Simulation summary

Crystal  Symmetry  Theory  Density [g/cm³]  Energy relative to the most stable decomposition products [meV/atom]  Energy of cohesion [eV atom⁻¹]  Electronic density of states at the Fermi level N(EF) [per eV per atom]
Sc3Ti2Pt3  P6_3/mcm  DFT-r2SCAN  9.27  21  5.85  0.90